Relaxed structures from a DFT study of atomic N adsorbed on bare Al(111)

They can include metastable forms and reference structures, such as a clean host or a free molecule. Learned potentials proposed many of the starting structures, and made any amorphous part.

A slab (Al64N), relaxed in rev-vdW-DF2 with the first 32 atoms held:
65
Lattice="11.4311 0 0 -5.7155 9.8996 0 0 0 24.3192" pbc="T T F"
Al 0 1.65 5.066
Al 2.857 1.65 5.066
Al 5.716 1.65 5.066
Al 8.573 1.65 5.066
Al -1.429 4.125 5.066
Al 1.429 4.125 5.066
Al 4.286 4.125 5.066
Al 7.145 4.125 5.066
Al -2.857 6.6 5.066
Al 0 6.6 5.066
Al 2.857 6.6 5.066
Al 5.716 6.6 5.066
Al -4.286 9.075 5.066
Al -1.429 9.075 5.066
Al 1.429 9.075 5.066
Al 4.286 9.075 5.066
Al 1.429 0.825 7.4
Al 4.286 0.825 7.4
Al 7.145 0.825 7.4
Al 10.002 0.825 7.4
Al 0 3.3 7.4
Al 2.858 3.3 7.4
Al 5.716 3.3 7.4
Al 8.573 3.3 7.4
Al -1.429 5.775 7.4
Al 1.429 5.775 7.4
Al 4.286 5.775 7.4
Al 7.145 5.775 7.4
Al -2.857 8.249 7.4
Al 0 8.249 7.4
Al 2.858 8.249 7.4
Al 5.716 8.249 7.4
Al 2.84 0.004 9.719
Al 5.729 0.002 9.721
Al 1.446 2.451 9.718
Al 4.282 2.477 9.722
Al 7.15 2.463 9.721
Al 0.024 4.936 9.745
Al 2.887 4.946 9.718
Al -2.855 4.962 9.738
Al 5.702 4.962 9.719
Al -4.288 7.426 9.741
Al -1.438 7.416 9.738
Al -1.405 2.491 9.771
Al 1.427 7.397 9.771
Al 4.293 7.43 9.75
Al 2.868 9.894 9.776
Al 5.714 9.892 9.75
Al 1.507 4.08 12.04
Al 7.121 4.087 11.999
Al -1.407 9.113 11.999
Al 0.037 1.624 12.139
Al 2.888 1.622 12.082
Al 5.744 1.634 12.071
Al 8.596 1.641 12.137
Al 4.324 4.113 12.082
Al 2.898 6.582 12.138
Al 5.738 6.585 12.106
Al -4.261 9.061 12.106
Al 1.449 9.061 12.137
Al 4.304 9.065 12.138
Al -1.396 4.035 12.229
Al -2.881 6.612 12.213
Al 0.094 6.618 12.229
N -1.394 5.755 12.886

A slab (Al64N), relaxed in vdW-DF2 with the first 32 atoms held:
65
Lattice="11.5698 0 0 -5.7849 10.0198 0 0 0 24.6144" pbc="T T F"
Al 0 1.67 5.128
Al 2.892 1.67 5.128
Al 5.785 1.67 5.128
Al 8.678 1.67 5.128
Al -1.446 4.175 5.128
Al 1.446 4.175 5.128
Al 4.338 4.175 5.128
Al 7.231 4.175 5.128
Al -2.892 6.68 5.128
Al 0 6.68 5.128
Al 2.892 6.68 5.128
Al 5.785 6.68 5.128
Al -4.338 9.185 5.128
Al -1.446 9.185 5.128
Al 1.446 9.185 5.128
Al 4.338 9.185 5.128
Al 1.446 0.835 7.49
Al 4.338 0.835 7.49
Al 7.231 0.835 7.49
Al 10.124 0.835 7.49
Al 0 3.34 7.49
Al 2.892 3.34 7.49
Al 5.785 3.34 7.49
Al 8.678 3.34 7.49
Al -1.446 5.845 7.49
Al 1.446 5.845 7.49
Al 4.338 5.845 7.49
Al 7.231 5.845 7.49
Al -2.892 8.349 7.49
Al 0 8.349 7.49
Al 2.892 8.349 7.49
Al 5.785 8.349 7.49
Al 1.475 2.468 9.827
Al 4.348 2.499 9.833
Al 7.253 2.486 9.847
Al -2.888 5.029 9.847
Al 0.038 4.988 9.849
Al 2.939 5.003 9.827
Al 5.779 5.022 9.827
Al -1.461 7.501 9.847
Al 7.22 7.522 9.845
Al -2.906 10.018 9.827
Al 0.028 10.011 9.847
Al 11.562 0.001 9.867
Al -1.416 2.534 9.919
Al 1.437 7.475 9.919
Al 4.335 7.521 9.867
Al 2.899 10.016 9.924
Al 7.225 4.129 12.138
Al -1.41 9.212 12.138
Al 2.95 1.62 12.216
Al 5.835 1.641 12.23
Al 1.571 4.104 12.166
Al 4.409 4.151 12.216
Al 5.84 6.664 12.241
Al -4.297 9.144 12.241
Al 0.062 1.616 12.323
Al 2.969 6.654 12.322
Al 4.357 9.174 12.311
Al 8.714 1.665 12.355
Al -2.889 6.676 12.413
Al 1.47 9.157 12.355
Al -1.369 4.034 12.463
Al 0.16 6.685 12.463
N -1.369 5.8 13.01

A slab (Al64N), relaxed in RPBE with the first 32 atoms held:
65
Lattice="11.4942 0 0 -5.7471 9.9543 0 0 0 24.4536" pbc="T T F"
Al 0 1.659 5.095
Al 2.873 1.659 5.095
Al 5.748 1.659 5.095
Al 8.621 1.659 5.095
Al -1.437 4.148 5.095
Al 1.437 4.148 5.095
Al 4.31 4.148 5.095
Al 7.184 4.148 5.095
Al -2.873 6.636 5.095
Al 0 6.636 5.095
Al 2.873 6.636 5.095
Al 5.748 6.636 5.095
Al -4.31 9.125 5.095
Al -1.437 9.125 5.095
Al 1.437 9.125 5.095
Al 4.31 9.125 5.095
Al 1.437 0.829 7.441
Al 4.31 0.829 7.441
Al 7.184 0.829 7.441
Al 10.058 0.829 7.441
Al 0 3.319 7.441
Al 2.873 3.319 7.441
Al 5.748 3.319 7.441
Al 8.621 3.319 7.441
Al -1.437 5.807 7.441
Al 1.437 5.807 7.441
Al 4.31 5.807 7.441
Al 7.184 5.807 7.441
Al -2.873 8.295 7.441
Al 0 8.295 7.441
Al 2.873 8.295 7.441
Al 5.748 8.295 7.441
Al 2.854 0.005 9.769
Al 5.755 0.002 9.771
Al -1.416 2.504 9.813
Al 1.449 2.469 9.767
Al 4.301 2.493 9.772
Al 7.186 2.481 9.771
Al -2.872 4.989 9.791
Al 0.019 4.966 9.795
Al 2.896 4.976 9.767
Al 5.733 4.991 9.769
Al 1.434 7.44 9.813
Al -4.308 7.465 9.791
Al -1.446 7.459 9.791
Al 4.318 7.471 9.796
Al 2.883 9.949 9.817
Al 5.747 9.945 9.796
Al 2.892 1.636 12.132
Al 5.766 1.648 12.125
Al 1.501 4.112 12.092
Al 4.338 4.143 12.132
Al 7.152 4.114 12.056
Al -1.424 9.168 12.056
Al 0.022 1.642 12.182
Al 8.635 1.657 12.182
Al 2.899 6.627 12.181
Al 5.763 6.626 12.155
Al -4.293 9.115 12.155
Al 1.447 9.114 12.182
Al 4.319 9.12 12.18
Al -1.416 4.08 12.271
Al -2.893 6.646 12.266
Al 0.069 6.653 12.271
N -1.41 5.791 12.997
